Computed values

Task: estimate the RPA@r²SCAN result for Hf₄TeS₃H₄Br₄ (R3m).
Answer: E_mix (ref. HfSHBr and HfTeHBr, both R3m) 2.766 meV/atom